Compound & Symmetry & System & Theory & Remark & Result \\
\hline
ZnIn$_{6}$SiN$_{8}$ & P$\bar{4}$2m, no. 111 & - & GFN1-xTB (tight binding) & - & softest optical mode frequency at q = 0 (negative if unstable) 61.57 cm-1 \\
InGa$_{2}$Al$_{2}$P$_{5}$ & I$\bar{4}$m2, no. 119 & keeping the InGa$_{2}$Al$_{2}$As$_{5}$ lattice & DFT-PBEsol & without LO-TO splitting & highest-frequency Γ mode without LO–TO splitting 396 cm-1 \\
RbCrF$_{6}$ & R$\bar{3}$, no. 148 & - & DFT-HSE06 & - & largest atomic spin magnetic moment 0.899 μ_B \\
Ti$_{3}$In & Pm$\bar{3}$m, no. 221 & - & DFT-PBEsol & - & calculated bandgap 0.00 eV \\
Ti$_{3}$Co$_{2}$Ga & P4/mmm, no. 123 & - & MACE-MPA-0 (machine-learned potential) & - & softest optical mode frequency at q = 0 (negative if unstable) 67.72 cm-1 \\
MgCd2ZnTe4 & P-42m & - & DFT-HSE06 & - & conduction-band effective mass 0.13 mₑ \\
rutile NbO2 & P42/mnm & on the lattice of MoO2 & DFT-PBEsol & - & DOS near E$_{F}$ (about ±0.2 eV) 0.752 states/eV per atom \\
InGa$_{3}$PSb$_{3}$ & Amm2, no. 38 & - & DFT (LDA) & doubtful: it includes the strain energy of another functional's geometry & heat of formation -0.08 eV per atom \\
Hf$_{2}$SnSb$_{3}$ & P$\bar{4}$m2, no. 115 & - & r2SCAN+SOC & - & atomic volume 23.8 Å³/atom \\
Pt$_{5}$AuIn$_{2}$ & I4/mmm, no. 139 & - & PET-OMAD-S (machine-learned potential) & - & heat of formation -0.34 eV per atom \\
AgGeSb & F$\bar{4}$3m, no. 216 & - & DFT-PBEsol & - & atomic volume 22.8 Å³/atom \\
MgCd$_{3}$S$_{4}$ & P$\bar{4}$m2, no. 115 & - & DFT-HSE06 & - & calculated bandgap 2.60 eV \\
Al$_{4}$NP$_{2}$As & Pmm2, no. 25 & - & HISS+SOC & - & calculated min. direct gap 1.870 eV \\
SnSi$_{3}$ & R3m, no. 160 & - & DFT-r2SCAN & - & ρ 3.578 g cm⁻³; mean distance to the closest neighbouring atom 2.431 Å; unit-cell parameter a 4.047 Å; unit cell dimension c 39.84 Å; ⟨d$_{NN}$⟩ (Sn site, 4-fold coordination) 2.546 Å \\
NaAlSbH & P6$_{3}$mc, no. 186 & keeping the NaAlAsH lattice & DFT-HSE06 & - & mean distance to the closest neighbouring atom 2.051 Å; ⟨d$_{NN}$⟩ (Sb site, 3-fold coordination) 2.544 Å \\
Ni2InAuSn2 & P-4m2 & - & DFT-PBEsol & - & softest optical mode frequency at q = 0 (negative if unstable) 74.63 cm-1 \\